First-principles data

Q: What does PBEsol + transition-state theory with r2SCAN vibrations give for zirconium disilicide in #63 (no deviation from stoichiometry) (remark: the same calculation in r2SCAN missed its lab check on diffusion in compounds; a lower path may exist)?
A: The Arrhenius activation energy of the c-axis mass-transport diffusion coefficient of Zr (not the tracer coefficient) at 300 °C is 4.90 eV, the base-10 logarithm of the net-transport diffusion coefficient of zirconium along [001], as distinct from its tracer value, in cm²/s at 100 °C is -65.7, the base-10 logarithm of the net-transport diffusion coefficient of zirconium along [001], as distinct from its tracer value, in cm²/s at 300 °C is -42.6 and the base-10 logarithm of the net-transport diffusion coefficient of zirconium along [001], as distinct from its tracer value, in cm²/s at 400 °C is -36.2.

Q: What does r2SCAN + transition-state theory with r2SCAN vibrations give for dizirconium silicide in #140 (off-stoichiometric, +0.2 at.% Zr) (remark: this method missed its lab check on diffusion in compounds; a lower path may exist)?
A: The in-plane (basal) diffusion activation energy Q of Zr at 300 °C (net atomic transport, not tracer) is 5.41 eV, the log10 of the mass-transport (not tracer) diffusion coefficient of Zr in cm²/s at 100 °C in the basal plane is -73.8, the log10 of the mass-transport (not tracer) diffusion coefficient of Zr in cm²/s at 300 °C in the basal plane is -48.7, the log10 of the mass-transport (not tracer) diffusion coefficient of Zr in cm²/s at 400 °C in the basal plane is -41.6, the D0,⟂c(Zr), net-transport diffusion coefficient, not tracer is 0.07 cm²/s and the activation volume for net-transport (non-tracer) diffusion of Zr in the basal plane is 0.46 atomic volumes.

Q: What does r2SCAN + transition-state theory with r2SCAN vibrations give for zirconium monosilicide in #63 (off-stoichiometric, +0.2 at.% Zr) (remark: this method missed its lab check on diffusion in compounds; a lower path may exist)?
A: The Arrhenius activation energy of the c-axis mass-transport diffusion coefficient of Zr (not the tracer coefficient) at 300 °C is 2.56 eV, the base-10 logarithm of the net-transport diffusion coefficient of zirconium along [001], as distinct from its tracer value, in cm²/s at 100 °C is -38.5, the base-10 logarithm of the net-transport diffusion coefficient of zirconium along [001], as distinct from its tracer value, in cm²/s at 300 °C is -26.4, the base-10 logarithm of the net-transport diffusion coefficient of zirconium along [001], as distinct from its tracer value, in cm²/s at 400 °C is -23.0, the pre-exponential factor of the net-transport (non-tracer) diffusion coefficient of Zr along the c axis is 0.0001 cm²/s and the activation volume for net-transport (non-tracer) diffusion of Zr along the c axis is 0.31 atomic volumes.

Q: What does PBEsol + transition-state theory with r2SCAN vibrations give for Zr3Al in Pm-3m (0.2 at.% excess Al) (remark: the same calculation in r2SCAN missed its lab check on diffusion in compounds; leaves out a mechanism that could be faster; a lower path may exist)?
A: The Ea of the net-transport (non-tracer) diffusivity of Zr at 300 °C is 2.96 eV, the base-10 logarithm of the net-transport diffusion coefficient of zirconium, as distinct from its tracer value, in cm²/s at 100 °C is -41.4, the base-10 logarithm of the net-transport diffusion coefficient of zirconium, as distinct from its tracer value, in cm²/s at 300 °C is -27.5 and the base-10 logarithm of the net-transport diffusion coefficient of zirconium, as distinct from its tracer value, in cm²/s at 400 °C is -23.6.

Task: estimate the r2SCAN + transition-state theory with r2SCAN vibrations result for ZrAl in #63 (no deviation from stoichiometry) (remark: this method missed its lab check on diffusion in compounds; a lower path may exist).
Answer: diffusion activation energy Q of Zr along [100] for net transport, not tracer diffusion, at 300 °C 4.66 eV, log10 of the mass-transport (non-tracer) diffusion coefficient of Zr along the a axis in cm²/s at 100 °C -63.7, log10 of the mass-transport (non-tracer) diffusion coefficient of Zr along the a axis in cm²/s at 300 °C -41.8, log10 of the mass-transport (non-tracer) diffusion coefficient of Zr along the a axis in cm²/s at 400 °C -35.7, pre-exponential term D0 of Zr diffusion along [100] (net transport, not tracer) 0.2 cm²/s and Va of D_Zr parallel to the a-axis (net-transport diffusivity, not tracer) 0.97 atomic volumes